Simulation summary

According to PBEsol on r²SCAN+rVV10 geometries, a substrate-free HfO2 film 6 cation layers thick, cut parallel to the (001) plane of the tetragonal P42/nmc crystal (indexed on a 3.6 × 3.6 × 5.2 Å cell, with 1 H2O taken up on each face per 25 Å² cell) (remark: not checked against measurements) has an energy of the uncleaved crystal above the bulk monoclinic phase (space group P21/c) of 134.8 meV per cation.